DFT results

[r2SCANh] ordered Rb0.25K0.75HgSbTe2.5Se0.5 (Pm, no. 6): computed band gap = 1.55 eV
[Boltzmann equation in r2SCAN] IrPtP3S (P2_1, no. 4), temperature: 300: r²SCAN-calculated mean κph at 300 K = 47.9 W/m·K, smallest principal value of the lattice thermal conductivity tensor at 300 K from the Boltzmann transport equation with r²SCAN = 45.40 W/m·K, κph anisotropy ratio (max/min, 300 K, r2SCAN-BTE) = 1.11, mean phonon Γ/ω at 300 K (r2SCAN BTE) = 0.19 %, off-diagonal fraction κOD/κL at 300 K (BTE, r2SCAN) = 0.09 %
[DFT (r2SCAN)] Ti3CN2 (P-3m1): cell volume per atom = 9.7 Å³ per atom
[DFT (r2SCAN)] Sr2Mg2Cu3Zn12 (R-3m, no. 166): cell volume per atom = 16.5 Å³ per atom
[r2SCAN with independent particles and HSE06's gap] ordered Tl2Hf0.5Ti0.5O3 (Amm2, no. 38): spread in the absorption edge across light polarizations = 0.24 eV, ε∞ (IPA) = 4.49, maximum theoretical power conversion efficiency (PCE) of a solar absorber layer 500 nm thick = 1.3 %, α(589 nm) = 0.00 per μm
[r2SCANh] MgTiMoO6 (R3, no. 146): computed direct gap Eg^dir = 3.92 eV, computed fundamental gap including spin–orbit effects = 3.77 eV, density = 4.27 g cm⁻³, E_compound − E_competing phases = 112 meV atom⁻¹
[optB86b-vdW] SnTe2 (P-3m1): cell volume per atom = 31.1 Å³ per atom
[Boltzmann equation in PET-MAD, on a structure that the potential relaxed and DFT didn't] MgSiN2 (Pna21), temperature: 300: mean lattice thermal conductivity κL at 300 K (BTE, machine learning potential) = 50.18 W/m·K, κph at 300 K along the most thermally conductive direction, from the BTE using a machine learning potential (MLP) = 51.71 W/m·K, lowest principal lattice thermal conductivity (LTC) at 300 K from a phonon BTE calculation with a machine learning potential (MLP) = 47.62 W/m·K, κL anisotropy (max/min) at 300 K from the phonon BTE with an ML potential = 1.09, κL,avg (300 K, isotopically pure, BTE, MLIP) = 52.36 W/m·K, mean frequency-normalised phonon linewidth at 300 K from MLIP-based Boltzmann transport = 0.45 %
[DFT (r2SCAN)] InGaO2 (R-3m): density = 7.10 g cm⁻³, E_compound − E_competing phases = 46 meV atom⁻¹, crystal binding energy relative to isolated atoms = 4.34 eV per atom, density of states at the Fermi level = 0.02 per eV per atom
[DFT (r2SCAN)] CoSc3O6 (R-3, no. 148): enthalpy of formation = -3.20 eV per atom
[r2SCAN, from the optical spectrum] SrMg5 (P6/mmm): Drude plasma frequency = 5.07 eV
[r2SCAN+U] Mn2FeO3 (P2): cell volume per atom = 10.7 Å³ per atom